Crystal & Symmetry & System & Method & Result \\
\hline
CsBrF$_6$ & R$\bar{3}$m, #166 & - & r²SCAN & computed bandgap 4.06 eV \\
BaHfSb$_2$O$_8$ & C2/m, #12 & -0.75% (001) biaxial strain & MACE-MPA-0+D3(BJ) (machine-learned potential) & strain energy per atom 0.596 meV/atom; average in-plane stress (tensile positive) -0.748 GPa \\